Computed values

r2SCAN meta-GGA run on amorphous ternary oxide containing indium and gallium in a mole ratio of 1 to 5, Ga atom (neighbours O at 1.81, 1.84, 1.85 and 1.87 Å; nearest metal Ga at 3.01 Å; 4.33 Å from the defect) at an O vacancy with one H 2.8 Å away (charge 0; as H on metal; the missing O was bonded to 1 In and 2 Ga; the metals nearest to the vacant site are Ga at 2.1 Å, In at 2.2 Å, Ga at 2.6 Å, In at 2.8 Å and Ga at 3.2 Å) (remark: a learned potential made the glass; this form is never the stable one in HSE06) finished: s contribution to the local spin moment in the PAW sphere = 0.003 electrons, p contribution to the atom's net spin in its projector augmented-wave (PAW) sphere = 0.003 electrons, l = 2 spin population in the atom's PAW augmentation sphere = 0.001 electrons
LAK on r2SCAN geometries run on amorphous In-Ga-Zn oxide (In:Ga:Zn = 1:1:2), In atom (neighbours O at 2.11, 2.12, 2.16 and 2.21 Å; H at 1.92 Å; nearest metal Zn at 2.99 Å; 1.92 Å from the defect) at an O vacancy holding one H (charge 0; as H on metal; the missing O was bonded to 1 In, 1 Ga and 1 Zn; nearest metals In at 2.0 Å, Zn at 2.2 Å, Ga at 2.4 Å, Zn at 3.1 Å and Zn at 3.2 Å) (remark: a learned potential made the glass; it may ionize in a larger cell; this form is never the stable one in HSE06) finished: s contribution to the local spin moment in the PAW sphere = 0.054 electrons, p contribution to the atom's net spin in its projector augmented-wave (PAW) sphere = 0.034 electrons, l = 2 spin population in the atom's PAW augmentation sphere = 0.004 electrons
r2SCAN meta-GGA run on amorphous ternary oxide containing gallium and zinc in a mole ratio of 5 to 1, Ga atom (neighbours O at 1.86, 1.90, 1.99, 2.11, 2.22 and 2.22 Å; nearest metal Ga at 2.89 Å; 5.14 Å from the defect) at an O vacancy holding one H (charge 0; as H on metal; the missing O was bonded to 3 Ga; nearest metals Ga at 2.0 Å, Ga at 2.0 Å, Ga at 2.1 Å, Ga at 3.2 Å and Ga at 3.4 Å) (remark: a learned potential made the glass; it may ionize in a larger cell; this form is never the stable one in HSE06) finished: s contribution to the local spin moment in the PAW sphere = 0.010 electrons, p contribution to the atom's net spin in its projector augmented-wave (PAW) sphere = 0.005 electrons, l = 2 spin population in the atom's PAW augmentation sphere = 0.000 electrons
r2SCAN meta-GGA run on amorphous ternary oxide containing indium and zinc in a mole ratio of 2 to 1, O atom (neighbours In at 2.07 Å (which has 3 O), Zn at 2.20 Å (4 O), In at 2.21 Å (6 O), In at 2.21 Å (6 O); 3.89 Å from the defect) at an O vacancy holding one H (charge 0; as H on metal; the missing O was bonded to 3 In; nearest metals In at 2.1 Å, In at 2.2 Å, In at 2.8 Å, In at 2.9 Å and In at 3.5 Å) (remark: a learned potential made the glass; the structure isn't a minimum in HSE06; this form is never the stable one in HSE06) finished: s contribution to the local spin moment in the PAW sphere = 0.005 electrons, p contribution to the atom's net spin in its projector augmented-wave (PAW) sphere = 0.079 electrons
r2SCAN meta-GGA run on amorphous ternary oxide containing gallium and zinc in a mole ratio of 1 to 5, Zn atom (neighbours O at 1.92, 1.98, 2.02 and 2.06 Å; nearest metal Zn at 2.70 Å; 7.05 Å from the defect) at an O vacancy holding one H (charge 0; as H on metal; the missing O was bonded to 2 Ga and 1 Zn; nearest metals Ga at 1.9 Å, Ga at 2.1 Å, Zn at 2.5 Å, Zn at 2.8 Å and Zn at 2.8 Å) (remark: a learned potential made the glass; it may ionize in a larger cell; this form is never the stable one in HSE06) finished: s contribution to the local spin moment in the PAW sphere = 0.002 electrons, p contribution to the atom's net spin in its projector augmented-wave (PAW) sphere = 0.000 electrons, l = 2 spin population in the atom's PAW augmentation sphere = 0.000 electrons
LAK on r2SCAN geometries run on amorphous Ga-Zn oxide (Ga:Zn = 2:1), Ga atom (neighbours O at 1.88, 1.91, 1.96, 2.01 and 2.04 Å; nearest metal Ga at 2.86 Å; 4.31 Å from the defect) at an O vacancy (charge +1; the missing O was bonded to 2 Ga and 1 Zn; nearest metals Ga at 1.8 Å, Zn at 1.9 Å, Ga at 2.2 Å, Ga at 2.7 Å and Zn at 3.3 Å) (remark: a learned potential made the glass; this form is never the stable one in HSE06) finished: s contribution to the local spin moment in the PAW sphere = 0.005 electrons, p contribution to the atom's net spin in its projector augmented-wave (PAW) sphere = 0.004 electrons, l = 2 spin population in the atom's PAW augmentation sphere = 0.001 electrons
r2SCAN meta-GGA run on amorphous In-Ga-Zn-O (In:Ga:Zn = 4:2:3), H atom (neighbours Ga at 1.62 Å (which has 2 O), In at 2.06 Å (5 O); nearest O at 2.36 and 2.48 Å) at an O vacancy with one H 2.8 Å away (charge 0; as H on metal; the missing O was bonded to 2 In and 1 Ga; the metals nearest to the vacant site are Ga at 1.8 Å, Ga at 2.3 Å, In at 2.4 Å, Zn at 2.5 Å and In at 2.9 Å) (remark: a learned potential made the glass; it may ionize in a larger cell; this form is never the stable one in HSE06) finished: s contribution to the local spin moment in the PAW sphere = 0.041 electrons
r2SCAN meta-GGA run on amorphous In-Ga-Zn-O (In:Ga:Zn = 4:1:1), O atom (neighbours In at 2.04 Å (which has 5 O), In at 2.13 Å (5 O), In at 2.30 Å (6 O); 3.77 Å from the defect) at an O vacancy holding one H (charge 0; as H on metal; the missing O was bonded to 3 In; nearest metals Ga at 2.0 Å, In at 2.3 Å, In at 2.3 Å, In at 2.6 Å and In at 3.7 Å) (remark: a learned potential made the glass; the structure isn't a minimum in HSE06; it may ionize in a larger cell; this form is never the stable one in HSE06) finished: s contribution to the local spin moment in the PAW sphere = 0.006 electrons, p contribution to the atom's net spin in its projector augmented-wave (PAW) sphere = 0.073 electrons
r2SCAN meta-GGA run on amorphous InGaZnO4 (cooled at 270 K/ps), O atom (neighbours In at 2.06 Å (which has 4 O), In at 2.09 Å (6 O), Zn at 2.14 Å (5 O); 3.47 Å from the defect) at an O vacancy with one H 3.0 Å away (charge 0; as H on metal; the missing O was bonded to 1 In, 1 Ga and 1 Zn; the metals nearest to the vacant site are Zn at 1.7 Å, In at 2.1 Å, Ga at 2.5 Å, Zn at 3.2 Å and Zn at 3.5 Å) (remark: a learned potential made the glass; this form is never the stable one in HSE06) finished: s contribution to the local spin moment in the PAW sphere = 0.007 electrons, p contribution to the atom's net spin in its projector augmented-wave (PAW) sphere = 0.118 electrons
HSE06 on r2SCAN geometries run on amorphous In-Ga-Zn-O (In:Ga:Zn = 2:3:1), In atom (neighbours O at 2.04, 2.07, 2.10 and 2.41 Å; nearest metal Zn at 2.93 Å; 1.41 Å from the defect) at an O vacancy (charge +1; the missing O was bonded to 1 In and 2 Ga; nearest metals In at 1.4 Å, Ga at 2.0 Å, Ga at 2.4 Å, In at 3.3 Å and Zn at 3.5 Å) (remark: a learned potential made the glass; this form is never the stable one in HSE06) finished: s contribution to the local spin moment in the PAW sphere = 0.049 electrons, p contribution to the atom's net spin in its projector augmented-wave (PAW) sphere = 0.049 electrons, l = 2 spin population in the atom's PAW augmentation sphere = 0.013 electrons
r2SCAN meta-GGA run on amorphous form of Ga2O3, H atom (neighbours Ga at 1.58 Å (which has 3 O), Ga at 1.73 Å (5 O); nearest O at 2.46 and 2.48 Å) at an O vacancy with one H 3.4 Å away (charge 0; as H on metal; the missing O was bonded to 3 Ga; the metals nearest to the vacant site are Ga at 2.2 Å, Ga at 2.4 Å, Ga at 2.6 Å, Ga at 3.1 Å and Ga at 3.3 Å) (remark: a learned potential made the glass; this form is never the stable one in HSE06) finished: s contribution to the local spin moment in the PAW sphere = 0.003 electrons
LAK on r2SCAN geometries run on amorphous ternary oxide containing gallium and zinc in a mole ratio of 1 to 1, Zn atom (neighbours O at 1.90, 1.99, 2.01 and 2.07 Å; nearest metal Zn at 2.81 Å; 4.48 Å from the defect) at an O vacancy holding one H (charge 0; as H on metal; the missing O was bonded to 2 Ga and 1 Zn; nearest metals Ga at 1.8 Å, Ga at 1.8 Å, Ga at 3.5 Å, Zn at 3.6 Å and Zn at 3.6 Å) (remark: a learned potential made the glass; this form is never the stable one in HSE06) finished: s contribution to the local spin moment in the PAW sphere = 0.003 electrons, p contribution to the atom's net spin in its projector augmented-wave (PAW) sphere = 0.002 electrons, l = 2 spin population in the atom's PAW augmentation sphere = 0.001 electrons
HSE06 on r2SCAN geometries run on amorphous ternary oxide containing gallium and zinc in a mole ratio of 1 to 2, O atom (neighbours Ga at 1.83 Å (which has 4 O), Zn at 1.93 Å (3 O), Zn at 2.05 Å (4 O); 3.37 Å from the defect) at an O vacancy with one H 2.9 Å away (charge 0; as H on metal; the missing O was bonded to 1 Ga and 3 Zn; the metals nearest to the vacant site are Zn at 1.7 Å, Zn at 1.9 Å, Ga at 3.4 Å, Zn at 3.4 Å and Ga at 3.6 Å) (remark: a learned potential made the glass; this form is never the stable one in HSE06) finished: s contribution to the local spin moment in the PAW sphere = 0.004 electrons, p contribution to the atom's net spin in its projector augmented-wave (PAW) sphere = 0.028 electrons
HSE06 on r2SCAN geometries run on amorphous In-Ga-Zn-O (In:Ga:Zn = 3:1:1), H atom (neighbours Zn at 1.62 Å (which has 3 O), In at 2.00 Å (5 O); nearest O at 2.62 and 2.86 Å) at an O vacancy holding one H (charge 0; as H on metal; the missing O was bonded to 2 In and 2 Zn; nearest metals Zn at 1.8 Å, In at 2.1 Å, Zn at 2.5 Å, In at 2.5 Å and Zn at 3.7 Å) (remark: a learned potential made the glass; it may ionize in a larger cell; this form is never the stable one in HSE06) finished: s contribution to the local spin moment in the PAW sphere = 0.005 electrons
r2SCAN meta-GGA run on amorphous ternary oxide containing indium and gallium in a mole ratio of 3 to 1, In atom (neighbours O at 2.06, 2.09, 2.18, 2.24 and 2.28 Å; nearest metal Ga at 3.03 Å; 2.2 Å from the defect) at an O vacancy with one H 3.9 Å away (charge 0; as H on metal; the missing O was bonded to 1 In and 2 Ga; the metals nearest to the vacant site are Ga at 1.4 Å, In at 2.2 Å, In at 2.5 Å, In at 2.6 Å and In at 3.6 Å) (remark: a learned potential made the glass; this form is never the stable one in HSE06) finished: s contribution to the local spin moment in the PAW sphere = 0.015 electrons, p contribution to the atom's net spin in its projector augmented-wave (PAW) sphere = 0.018 electrons, l = 2 spin population in the atom's PAW augmentation sphere = 0.008 electrons